| Compound | Symmetry | Theory | Result |
|---|---|---|---|
| SrO₄ | C2/c, No. 15 | DFT-r2SCAN | mean density of states in a window of roughly ±0.4 eV centred on EF 0.938 states/eV per atom; highest Gamma-point phonon wavenumber of the calculated cell 1233 1/cm |
| La₃RhZn₂ | P4/mmm, No. 123 | r2SCAN+D3(BJ) | mean density of states in a window of roughly ±0.4 eV centred on EF 0.801 states/eV per atom |